Calculated properties

SevenNet-l3i5 (machine-learned potential) predicts that NiTa2Ge2 (No. 12) has a formation energy of -0.3 eV/atom. HSE06 predicts that Hg2Mg6S7Se (P3m1) has a mean electron effective mass of 0.23 m_e.